Crystal  Symmetry  Theory  V/N [Å³ per atom]
Th-Ru compound Th3Ru  Cmcm  r2SCAN  28
Lu-Pb compound Lu5Pb3  P6_3/mcm  r2SCAN  27
yttrium indium telluride (Y3InTe6)  Pnnm  r2SCAN  31
bismuth indium sulfide (BiInS)  C2/m  r2SCAN+rVV10  30